Simulation summary

Calculations on a Ga atom (bonded to 5 O; 3.95 Å from the defect) at interstitial H (charge +1; as a hydroxyl; nearest metals Zn at 2.4 Å, Ga at 2.4 Å, Ga at 2.5 Å, Zn at 2.6 Å and Ga at 2.7 Å) in amorphous gallium zinc oxide with an atomic Ga:Zn ratio of 2:1 with LAK on r2SCAN geometries (remark: such values missed their lab check; a learned potential made the glass) yield a quadrupole coupling C_Q of ⁷¹Ga of 21.8 MHz.

Calculations on a lone W adatom on an Ag-doped W(110) surface (1/4 of top-layer sites substituted) with RPBE (remark: not checked against measurements; the added element's arrangement is assumed) yield a barrier for exchange with a surface atom of 1.604 eV.

With r2SCAN+rVV10, we obtain for a dopant–vacancy pair (Fe on Ti, vacancy on O) at the 180° domain wall parallel to (100) in tetragonal BaTiO₃ (pseudomorphic to SrTiO₃ in a and b, two-site defect carrying charge +1 at (0.5, 0.5, 0.5) and (0, 0.5, 0.5) in the high-symmetry nonpolar cell, 1 per 65 Å² of DW, motion in the flat-wall approximation) (remark: not checked against measurements) a barrier for the same area of wall without the defect of 0.321 eV.

Calculations on lithium and scandium co-doped zinc blende ZnO, 16.7 at.% Li and 16.7 at.% Sc on the cation sublattice (zero pressure, one Zn₃₂Li₈Sc₈O₄₈ SQS) with PBEsol (remark: the same calculation in HSE06 missed its lab check) yield a theoretical band gap (counting any defect levels) of 1.53 eV.

Calculations on the gas-phase ligand exchange Ti(N(CH₃)₂)4 + SiH₂I₂ → Ti(N(CH₃)₂)3I + SiH₂IN(CH₃)₂ with r2SCAN-D4//ωB97X-D3(BJ) (remark: not checked against measurements; part of the path wasn't followed, so the barrier may be higher) yield a transition-state enthalpy at 298 K (relative to the separated reactants, singlet path) of -7.4 kJ/mol.

With r2SCAN + harmonic transition-state theory, we obtain for boron hopping between interstitial positions in WN [Pm3̄m, cubic] (remark: not checked against measurements; a lower path may have been missed) a log10 of the diffusivity in m²/s (100 °C) of -79.2, a log10 of the diffusivity in m²/s (400 °C) of -46.0, a log10 of the diffusivity in m²/s (800 °C) of -30.7, an activation energy of diffusion (Arrhenius slope at 400 °C) of 5.51 eV and a log10 of the diffusion prefactor D0 in m²/s (400 °C) of -4.8.

Calculations on Ni [Fm3̄m, cubic] (tensile axis ∥ [111], all other σ_ij = 0) with PBEsol (remark: not checked against measurements; in PBEsol an instability sets in before the peak) yield an engineering tensile strain at the peak stress of 25 %.

With r2SCAN on HSE06 geometries, we obtain for the magnesium–sulfur complex (Mg_C–S_C) in diamond (C) (charge +1, spin 1/2, about C3v symmetry, nucleus: C with 4 C at 1.54 to 1.57 Å, 2.55 Å from the atom with the most spin, mean of 3 alike) (remark: in a test radical the isotropic part was over 25% off the all-electron value) an isotropic ¹³C hyperfine coupling a of 11.4 MHz and an axial ¹³C hyperfine coupling b (A∥ = a + 2b) of 0.65 MHz.